Calculated properties

Ba3SrSn2Te6 in P1
functional: DFT-HSE06
lattice constant a: 6.886 Å
mean distance from Ba to its 6 nearest neighbours: 3.474 Å
mean distance from Sr to its 6 nearest neighbours: 3.387 Å